First-principles data

Crystal	Space group	Theory	Permittivity at 633 nm (ε1)	Permittivity at 633 nm (ε2)
ZrVCr	Imma, No. 74	r2SCAN	-7.6	30